Calculated properties

We ran HSE06 ΔSCF on r2SCAN geometries on a Zn atom (neighbours O at 2.02, 2.04, 2.10 and 2.11 Å; H at 1.76 Å; nearest metal Zn at 2.77 Å; 1.76 Å from the defect) at interstitial H (charge -1; as H on metal; nearest metals Zn at 1.8 Å, In at 2.0 Å, Zn at 2.1 Å, Ga at 3.1 Å and Ga at 3.4 Å) in amorphous InGaZnO4 (cooled at 3 K/ps) (remark: not checked against measurements; a learned potential made the glass; usually not the lowest form at this charge; includes a lasting rearrangement of the glass; without the cell's charged background, about 0.2 eV higher per unit of positive charge) and found that its core-level Zn 2p binding-energy shift (relative to its element's mean in the defect-free film) is -0.06 eV.